DFT results

PBEsol on HSE06 geometries gives Ge on Al's site next to Ge on Al's site in α-Al2O3 (R-3c) (charge +1, spin 1/2, about C3 symmetry, nucleus: Al with 6 O at 1.83 to 2.01 Å, 3.7 Å from the atom with the most spin, mean of 3 alike) (remark: this charge is never the stable one; the isotropic part lacks core polarization) an isotropic component of the aluminum-27 hyperfine interaction of 7.04 MHz and a ²⁷Al anisotropic hyperfine constant b (A∥ = a + 2b) of 0.61 MHz.

DD-PBE0 on HSE06 geometries predicts that the Pd_Al defect in wurtzite aluminum nitride (charge +2, spin 1/2, about Cs symmetry, nucleus: Al with 4 N at 1.86 to 1.94 Å, 3.14 Å from the atom with the most spin, mean of 4 alike) (remark: the isotropic part lacks core polarization) has an isotropic component of the aluminum-27 hyperfine interaction of -6.74 MHz and a ²⁷Al anisotropic hyperfine constant b (A∥ = a + 2b) of 0.32 MHz.